{"compound": "Ag3AuSn4Sb4 (silver gold tin antimonide)", "space_group": "Pc", "method": "r2SCAN meta-GGA", "remark": "doubtful: it includes the strain energy of another functional's geometry", "formation energy per atom [eV per atom]": 0.10}
{"compound": "Tl2LiMnH6 (thallium lithium manganese hydride)", "space_group": "P-3m1", "method": "rSCAN", "remark": "doubtful: it includes the strain energy of another functional's geometry", "formation energy per atom [eV per atom]": 0.04}
{"compound": "orthorhombic Ba2SiO4", "space_group": "Pnma", "experiment": "formation enthalpy -2287.8 kJ/mol (298 K)", "method": "DFT-LDA", "remark": "doubtful: it includes the strain energy of another functional's geometry", "formation energy per atom [eV per atom]": -3.34}
{"compound": "TaPt2SeS4Te", "space_group": "Cm", "method": "r2SCAN+D3(BJ)", "formation energy per atom [eV per atom]": -0.58}
{"compound": "SrMgAgZn", "space_group": "R3m", "method": "PET-MAD-S 1.6 (machine-learned potential)", "formation energy per atom [eV per atom]": -0.22}
{"compound": "Sn4Pb4Se2Te5S", "space_group": "C2/m", "method": "PET-OMAD-S (machine-learned potential)", "formation energy per atom [eV per atom]": -0.37}
{"compound": "W3SeO12", "space_group": "R-3", "method": "DFT (PBEsol)", "formation energy per atom [eV per atom]": -1.72}
{"compound": "BaGeP2", "space_group": "I-42d", "method": "DFT (PBEsol)", "formation energy per atom [eV per atom]": -0.59}
{"compound": "Mo2Cr3C2 (molybdenum chromium carbide)", "space_group": "C2/m", "method": "r2SCAN meta-GGA", "formation energy per atom [eV per atom]": 0.02}
{"compound": "Mg8TaNb3O18 (magnesium tantalum niobium oxide)", "space_group": "P3", "method": "r2SCAN meta-GGA", "formation energy per atom [eV per atom]": -3.08}
{"compound": "Nb6WPt intermetallic", "space_group": "I4/mmm", "method": "r2SCAN+SOC", "remark": "doubtful: it includes the strain energy of another functional's geometry", "formation energy per atom [eV per atom]": -0.17}
{"compound": "VMoRu intermetallic", "space_group": "P4/nmm", "method": "BEEF-vdW", "remark": "doubtful: it includes the strain energy of another functional's geometry", "formation energy per atom [eV per atom]": -0.11}